Computed values

Q: What does transition-state theory on optB88-vdW//r2SCAN+rVV10 give for the reaction O-[C4H12NSi]* + AlMe3 → O-AlMe2* + [C4H12NSi]Me (AlMe3 = trimethylaluminium) at a full inhibitor layer of bis(dimethylamino)dimethylsilane (bound by SiMe2(NMe2)2 + H* → SiC4H12N* + C2H7N; 1.8 per nm²) on a-Al2O3 with a surface OH coverage of 7.2 per nm² (in-plane cell area 1.11 nm², pressure of the gas 10 Pa) (remark: not checked against measurements; from a constrained structure, not a true saddle; one patch of a glass that a learned potential made; the slab has a lower form; with estimated vibrations)?
A: The log10 of the rate constant of the reaction from the adsorbed state in s⁻¹ (250 °C) is -6.1.

Task: estimate the transition-state theory on ωB97M-V//r2SCAN+rVV10 result for the reaction [C2F3O2]* + Hf(NMe2)4 → NMe2* + [C2F3O2]Hf(NMe2)3 (Hf(NMe2)4 = tetrakis(dimethylamido)hafnium) at a full inhibitor layer of CF3COOH (bound by CF3COOH + NH2* → C2O2F3* + NH3; 3.4 per nm²) on amorphous Si3N4 with 4.3 NH2 and 4.3 NH per nm² (1.16 nm² cell, gas at 10 Pa) (remark: not checked against measurements; an unconfirmed saddle; its edge-sharing tetrahedra may be unusually reactive; one patch of a glass that a learned potential made; the slab has a lower form; with estimated vibrations).
Answer: log10 of the rate constant of the reaction from the adsorbed state in s⁻¹ (250 °C) -16.5

Task: estimate the transition-state theory on optB88-vdW//r2SCAN+rVV10 result for the reaction [C4H9S]* + MoO2(acac)2 → acac* + [C4H9S]MoO2(acac) (MoO2(acac)2 = bis(acetylacetonato)dioxomolybdenum) at a full inhibitor layer of butanethiol (bound by BuSH → C4H9S* + ½ H2; 5.9 per nm²) on bare Mo(110) (1.54 nm² cell, gas at 10 Pa) (remark: not checked against measurements; a structure isn't fully relaxed; from a constrained structure, not a true saddle; its electronic state is in doubt; with estimated vibrations).
Answer: log10 of the rate constant of the reaction from the adsorbed state in s⁻¹ (250 °C) -58.4

Task: estimate the transition-state theory on optB88-vdW//r2SCAN+rVV10 result for the reaction Ru(dmbd)(CO)3 → Ru(dmbd)(CO)2* + CO* (Ru(dmbd)(CO)3 = tricarbonyl(2,3-dimethylbutadiene)ruthenium) at a full inhibitor layer of pyridine (bound by pyridine → C5H4N* + ½ H2; 4.7 per nm²) on clean (111) facet of Cu (in-plane cell area 1.48 nm², pressure of the gas 10 Pa) (remark: not checked against measurements; from a constrained structure, not a true saddle; with estimated vibrations).
Answer: log10 of the rate constant of the reaction from the adsorbed state in s⁻¹ (250 °C) -21.0

Task: estimate the transition-state theory on rev-vdW-DF2//r2SCAN+rVV10 result for the reaction O-[C3H9Si]* + MoO2Cl2 → O-MoOCl2(O[C3H9Si])* at a full inhibitor layer of (dimethylamino)trimethylsilane (bound by SiMe3(NMe2) + H* → SiC3H9* + C2H7N; 2.7 per nm²), less one molecule per cell, on amorphous WO3 surface bearing 4.1 OH groups per square nanometer, a model of the native oxide on W metal (in-plane cell area 1.46 nm², pressure of the gas 10 Pa) (remark: not checked against measurements; one patch of a glass that a learned potential made; with estimated vibrations).
Answer: log10 of the rate constant of the reaction from the adsorbed state in s⁻¹ (400 °C) 0.7

Q: What does transition-state theory on HSE06-D3(BJ)//r2SCAN+rVV10 give for the reaction O-H* + Ru(EtCp)(NC4H4) → O-Ru(NC4H4)* + EtCpH (Ru(EtCp)(NC4H4) = (ethylcyclopentadienyl)(pyrrolyl)ruthenium) on Cu2O(100) with 5.6 bridging OH per nm² (a model of copper's native oxide) (1.43 nm² cell, gas at 10 Pa) (remark: r2SCAN+rVV10 missed its lab check on sticking probabilities; a lower path may exist; with estimated vibrations)?
A: The log10 of the rate constant of the reaction from the adsorbed state in s⁻¹ (250 °C) is -10.0.

Q: What does transition-state theory on optB88-vdW//r2SCAN+rVV10 give for the reaction Si-H* + MoO2Cl2 → Si-Cl* + MoHO2Cl at a full inhibitor layer of butylphosphonic acid (bound by BuPO3H2 + H* → PC4H10O3* + H2; 5.1 per nm²) on Si(100)-(2×1), with one H on each dimer atom (1.18 nm² cell, gas at 10 Pa) (remark: not checked against measurements; a higher saddle may lie on the way; from a constrained structure, not a true saddle; the true top may be higher; with estimated vibrations)?
A: The log10 of the rate constant of the reaction from the adsorbed state in s⁻¹ (400 °C) is -9.5.

Task: estimate the transition-state theory on rev-vdW-DF2//r2SCAN+rVV10 result for the reaction WOCl4 → WOCl3* + Cl* at a full inhibitor layer of butanethiol (bound by BuSH → C4H9* + S* + ½ H2; 2.7 per nm²), less one molecule per cell, on clean (110) facet of W (in-plane cell area 1.48 nm², pressure of the gas 10 Pa) (remark: not checked against measurements; an unconfirmed saddle; with estimated vibrations).
Answer: log10 of the rate constant of the reaction from the adsorbed state in s⁻¹ (400 °C) 12.4

Q: What does transition-state theory on rev-vdW-DF2//r2SCAN+rVV10 give for the reaction [C4H9O3P]H* + MoO2Cl2 → [C4H9O3P]MoO2Cl* + HCl at a full inhibitor layer of butylphosphonic acid (bound by BuPO3H2 + OH* → PC4H10O3* + H2O; 3.4 per nm²), less one molecule per cell, on amorphous MoO3 with 4.1 OH per nm² (a model of molybdenum's native oxide) (1.46 nm² cell, gas at 10 Pa) (remark: not checked against measurements; a structure isn't fully relaxed; from a constrained structure, not a true saddle; one patch of a glass that a learned potential made; the reference layer relaxed to a lower form; with estimated vibrations)?
A: The log10 of the rate constant of the reaction from the adsorbed state in s⁻¹ (400 °C) is 7.7.

Q: What does transition-state theory on optB88-vdW//r2SCAN+rVV10 give for the reaction [C5H7O2]* + MoCl5 → Cl* + [C5H7O2]MoCl4* at a full inhibitor layer of acetylacetone (enol) (bound by Hacac → C5H7O2* + ½ H2; 2.7 per nm²) on clean (0001) facet of Co (in-plane cell area 1.47 nm², pressure of the gas 10 Pa) (remark: not checked against measurements; each molecule is taken to wait as the bound ion; from a constrained structure, not a true saddle; the adsorbed precursor is ionized, so this holds only at about one per cell; the rate leaves out the wait in a deeper state, so may be far too fast; the top may be a constrained point on the way into the layer; with estimated vibrations)?
A: The log10 of the rate constant of the reaction from the adsorbed state in s⁻¹ (400 °C) is -3.4.

Q: What does transition-state theory on rev-vdW-DF2//r2SCAN+rVV10 give for the reaction O-H* + MoCl5 → O-MoCl4* + HCl at a full inhibitor layer of butylphosphonic acid (bound by BuPO3H2 + OH* → PC4H10O3* + H2O; 4.5 per nm²), less one molecule per cell, on hydroxylated m-ZrO2(-111) with 4.5 bridging OH/nm² (in-plane cell area 1.33 nm², pressure of the gas 10 Pa) (remark: not checked against measurements; an unconfirmed saddle; the reference layer relaxed to a lower form; with estimated vibrations)?
A: The log10 of the rate constant of the reaction from the adsorbed state in s⁻¹ (400 °C) is -0.2.

Q: What does transition-state theory on HSE06-D3(BJ)//r2SCAN+rVV10 give for the reaction O-H* + Ru(tmm)(CO)3 → O-Ru(CO)3(tmm·H)* (Ru(tmm)(CO)3 = tricarbonyl(trimethylenemethane)ruthenium) at a full inhibitor layer of methanesulfonic acid (bound by MeSO3H + OH* → CH3SO3* + H2O; 0.7 per nm²) on methylated a-SiO2 (SiOCH model) with 2.8 Si-CH3 and 1.4 OH per nm² (in-plane cell area 1.45 nm², pressure of the gas 10 Pa) (remark: not checked against measurements; one patch of a glass that a learned potential made; the slab may have a lower form; with estimated vibrations)?
A: The log10 of the rate constant of the reaction from the adsorbed state in s⁻¹ (250 °C) is -12.0.

Task: estimate the transition-state theory on rev-vdW-DF2//r2SCAN+rVV10 result for the reaction O-[C4H12NSi]* + MoCl5 → O-MoCl4* + [C4H12NSi]Cl at a full inhibitor layer of bis(dimethylamino)dimethylsilane (bound by SiMe2(NMe2)2 + H* → SiC4H12N* + C2H7N; 1.7 per nm²) on a-HfO2 with a surface OH coverage of 6.7 per nm² (in-plane cell area 1.19 nm², pressure of the gas 10 Pa) (remark: not checked against measurements; an unconfirmed saddle; one patch of a glass that a learned potential made; other bonds change too; with estimated vibrations).
Answer: log10 of the rate constant of the reaction from the adsorbed state in s⁻¹ (400 °C) 6.9

Q: What does transition-state theory on optB88-vdW//r2SCAN+rVV10 give for the reaction Ru(tmm)(CO)3 → Ru(tmm)(CO)2* + CO (Ru(tmm)(CO)3 = tricarbonyl(trimethylenemethane)ruthenium) at a full inhibitor layer of bis(dimethylamino)dimethylsilane (bound by SiMe2(NMe2)2 + H* → SiC4H12N* + C2H7N; 3.1 per nm²), less one molecule per cell, on a-Ta2O5 with a surface OH coverage of 4.7 per nm² (in-plane cell area 1.27 nm², pressure of the gas 10 Pa) (remark: not checked against measurements; one patch of a glass that a learned potential made; other bonds change too; the slab has a lower form; with estimated vibrations)?
A: The log10 of the rate constant of the reaction from the adsorbed state in s⁻¹ (250 °C) is -3.4.

Q: What does transition-state theory on optB88-vdW//r2SCAN+rVV10 give for the reaction [C4H9S]* + Ru(chd)(CO)3 → [C4H9S]Ru(chd)(CO)2* + CO (Ru(chd)(CO)3 = tricarbonyl(1,3-cyclohexadiene)ruthenium) at a full inhibitor layer of butanethiol (bound by BuSH → C4H9S* + ½ H2; 5.7 per nm²), less one molecule per cell, on clean (0001) facet of Ru (in-plane cell area 1.57 nm², pressure of the gas 10 Pa) (remark: not checked against measurements; from a constrained structure, not a true saddle; the top may be a constrained point on the way into the layer; with estimated vibrations)?
A: The log10 of the rate constant of the reaction from the adsorbed state in s⁻¹ (250 °C) is -23.8.

Q: What does transition-state theory on optB88-vdW//r2SCAN+rVV10 give for the reaction [C4H10O3P]* + Ru(chd)(CO)3 → [C4H10O3P]Ru(chd)(CO)2* + CO (Ru(chd)(CO)3 = tricarbonyl(1,3-cyclohexadiene)ruthenium) at a full inhibitor layer of butylphosphonic acid (bound by BuPO3H2 → PC4H10O3* + ½ H2; 5.6 per nm²), less one molecule per cell, on bare TiN(100) (1.78 nm² cell, gas at 10 Pa) (remark: not checked against measurements; from a constrained structure, not a true saddle; with estimated vibrations)?
A: The log10 of the rate constant of the reaction from the adsorbed state in s⁻¹ (250 °C) is -30.8.

Q: What does transition-state theory on optB88-vdW//r2SCAN+rVV10 give for the reaction N-H* + HfCp(OMe)3 → N-Hf(OMe)3* + CpH (HfCp(OMe)3 = (cyclopentadienyl)trimethoxohafnium) on AlN(0001) with every outermost Al atom capped, 75% by NH2 and 25% by NH3 (in-plane cell area 1.00 nm², pressure of the gas 10 Pa) (remark: r2SCAN+rVV10 missed its lab check on sticking probabilities; a lower path may exist; the polar slab has an unscreened field; with estimated vibrations)?
A: The log10 of the rate constant of the reaction from the adsorbed state in s⁻¹ (250 °C) is -4.8.

Task: estimate the transition-state theory on HSE06-D3(BJ)//r2SCAN+rVV10 result for the reaction O-[C4H12NSi]* + MoCl5 → O-MoCl4* + [C4H12NSi]Cl* at a full inhibitor layer of bis(dimethylamino)dimethylsilane (bound by SiMe2(NMe2)2 + H* → SiC4H12N* + C2H7N; 2.0 per nm²), less one molecule per cell, on a-TiO2 with a surface OH coverage of 4.1 per nm² (in-plane cell area 1.46 nm², pressure of the gas 10 Pa) (remark: not checked against measurements; an unconfirmed saddle; one patch of a glass that a learned potential made; with estimated vibrations).
Answer: log10 of the rate constant of the reaction from the adsorbed state in s⁻¹ (400 °C) 1.5

Q: What does transition-state theory on optB88-vdW//r2SCAN+rVV10 give for the reaction Ru(tmm)(CO)3 → Ru(tmm)(CO)2* + CO* (and then CO leaves to the gas; Ru(tmm)(CO)3 = tricarbonyl(trimethylenemethane)ruthenium) on disordered RuO2/Ru(0001) with 3.8 OH nm⁻², a stand-in for ruthenium's native oxide (in-plane cell area 1.57 nm², pressure of the gas 10 Pa) (remark: r2SCAN+rVV10 missed its lab check on sticking probabilities; includes a change of the surface's moments; its electronic state is in doubt; one patch of a glass that a learned potential made; the adsorbed molecule has a nearly broken bond)?
A: The log10 of the rate constant of the reaction from the adsorbed state in s⁻¹ (250 °C) is 4.3.